Simulation summary

With Boltzmann equation in PET-MAD, on a structure that the potential relaxed and DFT didn't, we obtain for HgPdTeO6 in P-31c (temperature: 300) an average κL at 300 K (MLIP, BTE) of 4.91 W m-1 K-1, a lattice thermal conductivity along the most conductive direction at 300 K from the Boltzmann transport equation with a machine-learned potential of 5.98 W m-1 K-1, a LTC in the most thermally resistive direction at 300 K from the phonon Boltzmann equation with MLIP force constants of 2.76 W m-1 K-1, a κL,max/κL,min at 300 K (MLIP, BTE) of 2.16, a mean lattice contribution to the thermal conductivity at 300 K with all elements monoisotopic (Boltzmann equation, machine-learnt potential) of 4.96 W m-1 K-1 and a mode-averaged relative phonon linewidth ⟨Γ/ω⟩ (MLFF + BTE, 300 K) of 1.30 %.

With Boltzmann equation in PET-OMat, on a structure that the potential relaxed and DFT didn't, we obtain for hexagonal beryllium nitride (Be3N2) in P63/mmc (temperature: 300) an average κL at 300 K (MLIP, BTE) of 21.34 W m-1 K-1, a lattice thermal conductivity along the most conductive direction at 300 K from the Boltzmann transport equation with a machine-learned potential of 21.37 W m-1 K-1, a LTC in the most thermally resistive direction at 300 K from the phonon Boltzmann equation with MLIP force constants of 21.32 W m-1 K-1, a κL,max/κL,min at 300 K (MLIP, BTE) of 1.00, a mean lattice contribution to the thermal conductivity at 300 K with all elements monoisotopic (Boltzmann equation, machine-learnt potential) of 21.50 W m-1 K-1 and a mode-averaged relative phonon linewidth ⟨Γ/ω⟩ (MLFF + BTE, 300 K) of 2.40 %.